Simulation summary

- Rb2NaMnH6 (space group P-3m1): HISS theoretical highest occupied to lowest unoccupied eigenvalue gap 3.554 eV
- La4N2Se3 (space group C2/c), substitutional Ge impurity at the N site (GeN), 12.5% Ge: DD-RSH-CAM theoretical highest occupied to lowest unoccupied eigenvalue gap 1.160 eV, total spin magnetic moment of the cell 1 μB, max. atomic spin moment ms 0.356 μB
- RuAgF6 (space group P-31c): DFT-HSE06 theoretical highest occupied to lowest unoccupied eigenvalue gap 2.735 eV, max. atomic spin moment ms 1.895 μB
- scheelite-type MoCaO4, substitutional Pd impurity at the Ca site (PdCa), 1 in 4: BLYP theoretical highest occupied to lowest unoccupied eigenvalue gap 0.954 eV
- Zn4Cd4Se7Te (space group P3m1): vdW-DF2 theoretical highest occupied to lowest unoccupied eigenvalue gap 0.000 eV
- AgBa2SbO6 (space group I4/m), neutral Sb vacancy (VSb), 50-atom cell: DFT-PBEsol theoretical highest occupied to lowest unoccupied eigenvalue gap 0.000 eV
- Ga6NP3As2 (space group P1), neutral N-on-P antisite (NP) (site 2 of 3), 24-atom cell: vdW-DF-cx theoretical highest occupied to lowest unoccupied eigenvalue gap 0.000 eV
- Mg3CdO4 (magnesium cadmium oxide) (space group Pmn2_1), substitutional Cu impurity at the Cd site (CuCd), 1 in 4: DFT-HSE06 theoretical highest occupied to lowest unoccupied eigenvalue gap 3.307 eV, total spin magnetic moment of the cell 1 μB, max. atomic spin moment ms 0.783 μB
- ZrSnS3Se (space group P3m1), Ta substituting for Zr (site 2 of 2), 1 in 6: vdW-DF-C09 theoretical highest occupied to lowest unoccupied eigenvalue gap 0.000 eV
- TiSnPt2S8 (titanium tin platinum sulfide) (space group P3m1): rVV10 theoretical highest occupied to lowest unoccupied eigenvalue gap 0.046 eV
- rock-salt PbSe, substitutional Pt impurity at the Pb site (PtPb), 6.25% Pt: DD-RSH-CAM (remark: doubtful: the moment doesn't fit the electron count, so bands are partly filled on this k-mesh) theoretical highest occupied to lowest unoccupied eigenvalue gap 0.000 eV, total spin magnetic moment of the cell 1 μB, max. atomic spin moment ms 0.368 μB
- Ga4NP2As (space group Cm), substitutional Se impurity at the P site (SeP) (site 2 of 2), 1 in 8: r2SCAN+rVV10 theoretical highest occupied to lowest unoccupied eigenvalue gap 0.000 eV
- Rb2CaMgSb2 (space group P-4m2), neutral Sb vacancy, 24-atom cell: r2SCAN+D3(BJ)-ATM theoretical highest occupied to lowest unoccupied eigenvalue gap 0.000 eV
- Ag3NO3Se (space group R3c), substitutional Br impurity at the Se site (BrSe), 1 in 4: DD-r2SCANH theoretical highest occupied to lowest unoccupied eigenvalue gap 0.000 eV, total spin magnetic moment of the cell 1 μB, max. atomic spin moment ms 0.285 μB
- Mn2CoAl intermetallic (space group F-43m), substitutional W impurity at the Co site (WCo), 25% W: DFT-HSE06 (remark: doubtful) theoretical highest occupied to lowest unoccupied eigenvalue gap 0.000 eV, total spin magnetic moment of the cell 31 μB, max. atomic spin moment ms 3.822 μB
- VNICl3, substitutional S impurity at the Cl site (S_Cl) (site 3 of 3) in a sheet, 16.7% S: DFT-HSE06 theoretical highest occupied to lowest unoccupied eigenvalue gap 0.000 eV
- In4P2AsSb (space group P-4m2), substitutional Ge impurity at the Sb site (GeSb), 1 in 4: DFT-r2SCAN theoretical highest occupied to lowest unoccupied eigenvalue gap 0.000 eV
- Ba2AuInO4 (barium gold indium oxide) (space group P4/mmm), substitutional Cd impurity at the In site (CdIn), 1 in 4: DFT-HSE06 theoretical highest occupied to lowest unoccupied eigenvalue gap 0.000 eV
- Hf5Se6Te4, substitutional Bi impurity at the Te site (BiTe) (site 3 of 4) in a sheet, 1 in 8: DFT-HSE06 theoretical highest occupied to lowest unoccupied eigenvalue gap 0.000 eV
- Cs2NaBiCl6 (cesium sodium bismuth chloride) (space group Fm-3m), substitutional Se impurity at the Cl site (SeCl), 1 in 18: HISS (remark: doubtful: the cell's symmetry or starting geometry may have kept it from a lower structure) theoretical highest occupied to lowest unoccupied eigenvalue gap 0.000 eV
- wurtzite GaP (space group P63mc), Ti substituting for Ga, 1 in 18: DFT-HSE06 theoretical highest occupied to lowest unoccupied eigenvalue gap 0.839 eV, total spin magnetic moment of the cell 1 μB, max. atomic spin moment ms 0.825 μB
- ScGeSbTe4 (space group Cm), neutral Sc vacancy (VSc) (site 2 of 2), 42-atom cell: DFT-PBEsol theoretical highest occupied to lowest unoccupied eigenvalue gap 0.000 eV
- In2CuAgSe2Te2 (space group C2), neutral Te vacancy (VTe), 32-atom cell: DFT-PBEsol theoretical highest occupied to lowest unoccupied eigenvalue gap 0.000 eV
- chalcopyrite MgGeP2, substitutional Hf impurity at the Mg site (HfMg), 1 in 8: DFT-r2SCAN theoretical highest occupied to lowest unoccupied eigenvalue gap 0.000 eV